- SrGaSbO5 [P-1], no spin: r²SCAN shear modulus 51.3 GPa, Young's modulus 132 GPa
- La3Si2O [Cmmm], (100) surface: r2SCAN+rVV10 surface energy 0.76 J/m²
- Y6VO12 [R-3], (0001) surface: r²SCAN surface energy 0.84 J/m²
- nevskite (bismuth monoselenide) [P-3m1]: r2SCAN+rVV10 bulk modulus 36 GPa
- Cu2ZnSiTe3S [Cm], (0 1 0) surface: r²SCAN (remark: on (010), C next to Cu and Zn, H to Cu and Te) energy of CH4's fragments side by side in r2SCAN 1.11 eV
- Si2Se [Cmcm]: optB86b-vdW density 3.27 g/cm³, energy above competing phases 45 meV/atom
- silver tin diselenide (AgSnSe2) [R-3m], (11-20) surface: RPBE work function 4.69 eV
- Cs2GeTe3 [Cmc21]: HSE calculated least direct gap 1.96 eV
- Y2Pd5Ga5 [Pmmm], (010) surface: r²SCAN surface energy 1.26 J/m²
- K2AuSb [Cmcm]: r²SCAN volume 34.0 Å³ per atom
- CdZnSn2Sb4 [I-4]: r2SCAN+rVV10 volume 32.7 Å³ per atom
- Cd3In2Te6 [C2]: r2SCAN+rVV10 calculated band gap 1.11 eV [observed: Cd3In2Te6 (phase not stated): band gap = 1.3 eV (single crystal)]